{"compound": "bare W(110) slab", "system": "reaction MeSO3H → CH3O3S* + H* (by C-H scission; MeSO3H = methanesulfonic acid), A = 1.13 nm² per cell", "method": "r²SCAN+rVV10", "C–H separation at the saddle point for the bond that breaks [angstrom]": 1.40, "lower bound for the imaginary normal-mode frequency of the first-order saddle point [cm-1]": 1129}
{"compound": "gaseous PhNO2", "system": "name: nitrobenzene", "method": "binary-encounter-Bethe (BEB) theory on Hartree-Fock orbitals with an ωB97M-V threshold", "remark": "not checked against measurements", "Maxwellian EII rate coefficient at kT_e = 2 eV [m³/s]": 2.7e-16, "Maxwellian EII rate coefficient at kT_e = 3 eV [m³/s]": 2.3e-15, "Maxwellian EII rate coefficient at kT_e = 5 eV [m³/s]": 1.6e-14, "Maxwellian EII rate coefficient at kT_e = 10 eV [m³/s]": 8.9e-14}